Calculations on an In atom (bonded to 6 O at 2.15 to 2.41 Å; bonded to the added O; 0.6 Å into the amorphous InGaZn4O7 from the interface) at interstitial O (charge 0; 2.5 Å into the amorphous InGaZn4O7 from the interface) in a stack of bilayer of a-Al2O3 on top of a-InGaZn4O7 with HSE06 (remark: one small model of the interface; includes a wider rearrangement of the stack; atoms move off their sites) yield a ground-state IAO charge of In of 1.25 e.